1. Co3Cr (space group P63/mmc): PBEsol+DMFT computed energy gap 0.00 eV